Calculated properties

r2SCAN predicts that Pd6SnBi2 (I4mm, #107) has a DOS at the Fermi level of 0.37 per eV per atom.